DFT results

An In atom (bonded to 6 O; to 5 O without the defect; 3.45 Å from the defect) at interstitial H (charge -1; as a hydroxyl; nearest metals Ga at 2.4 Å, In at 2.5 Å, In at 2.7 Å, In at 2.9 Å and In at 3.0 Å) in amorphous In-Ga-O with In:Ga = 2:1 was studied in r2SCAN meta-GGA (remark: such values missed their lab check, which had only other elements; a learned potential made the glass; the structure isn't a minimum in HSE06; it may ionize in a larger cell; metals trap two of the electrons, and in HSE06 such forms are almost never as stable as charge +1), where its ¹¹⁵In C_Q equals -407 MHz and its asymmetry parameter of the nuclear quadrupole interaction equals 0.39.

An In atom (bonded to 5 O; 3.92 Å from the defect) at an O vacancy (charge +2; the missing O was bonded to 4 In; nearest metals In at 2.1 Å, In at 2.4 Å, In at 2.4 Å, In at 2.7 Å and In at 3.6 Å) in amorphous indium gallium zinc oxide with an atomic ratio of In:Ga:Zn = 10:1:1 was studied in HSE06 on r²SCAN geometries (remark: such values missed their lab check, which had only other elements; a learned potential made the glass; the sign means little, as η is near 1), where its ¹¹⁵In C_Q equals 210 MHz.

An In atom (bonded to 6 O; 2.98 Å from the defect) at interstitial H (charge +1; as a hydroxyl; nearest metals In at 2.5 Å, In at 2.5 Å, In at 2.8 Å, In at 3.0 Å and In at 3.3 Å) in amorphous indium gallium zinc oxide with an atomic ratio of In:Ga:Zn = 4:1:1 was studied in r2SCAN meta-GGA (remark: such values missed their lab check, which had only other elements; a learned potential made the glass), where its ¹¹⁵In C_Q equals 127 MHz and its asymmetry parameter of the nuclear quadrupole interaction equals 0.48.

An In atom (bonded to 5 O; to 6 O without the defect; 2.68 Å from the defect) at an O vacancy (charge 0; the missing O was bonded to 3 In and 1 Ga; nearest metals Ga at 1.6 Å, In at 2.0 Å, In at 2.3 Å, In at 2.7 Å and Ga at 3.4 Å) in amorphous In-Ga-O with In:Ga = 3:1 was studied in r2SCAN meta-GGA (remark: such values missed their lab check, which had only other elements; a learned potential made the glass; it may ionize in a larger cell), where its ¹¹⁵In C_Q equals -193 MHz and its asymmetry parameter of the nuclear quadrupole interaction equals 0.56.

An In atom (bonded to 6 O at 2.10 to 2.24 Å) in In2O3 in the amorphous phase (defect-free, quenched sample 7) was studied in HSE06 on r²SCAN geometries (remark: such values missed their lab check, which had only other elements; a learned potential made the glass), where its ¹¹⁵In C_Q equals -141 MHz.

Within HSE06 on r²SCAN geometries, an In atom (bonded to 5 O at 2.07 to 2.50 Å) in amorphous In-Zn-O with In:Zn = 2:1 (defect-free, quenched sample 7) (remark: such values missed their lab check, which had only other elements; a learned potential made the glass) is found to have a ¹¹⁵In C_Q of 205 MHz.

Within LAK on r²SCAN geometries, an In atom (bonded to 6 O; 2.26 Å from the defect) at an O vacancy holding one H (charge -1; as H on metal; the missing O was bonded to 1 In, 2 Ga and 1 Zn; nearest metals Ga at 1.7 Å, Zn at 2.1 Å, In at 2.3 Å, Ga at 2.6 Å and Ga at 3.4 Å) in amorphous indium gallium zinc oxide with an atomic ratio of In:Ga:Zn = 1:4:1 (remark: such values missed their lab check, which had only other elements; a learned potential made the glass; metals trap two of the electrons, and in HSE06 such forms are almost never as stable as charge +1; includes a lasting rearrangement of the glass) is found to have a ¹¹⁵In C_Q of 149 MHz.

An In atom (with a share of the trapped electrons; neighbours O at 2.03, 2.10, 2.26 and 2.52 Å; nearest metal In at 2.85 Å; 1.89 Å from the defect) at an O vacancy (charge 0; the missing O was bonded to 4 In; nearest metals In at 1.8 Å, In at 1.9 Å, In at 2.3 Å, In at 2.8 Å and Zn at 3.8 Å) in amorphous indium gallium zinc oxide with an atomic ratio of In:Ga:Zn = 3:1:1 was studied in HSE06 on r²SCAN geometries (remark: such values missed their lab check, which had only other elements; a learned potential made the glass; the structure isn't a minimum in HSE06; includes a lasting rearrangement of the glass; the sign means little, as η is near 1), where its ¹¹⁵In C_Q equals -272 MHz and its asymmetry parameter of the nuclear quadrupole interaction equals 0.99.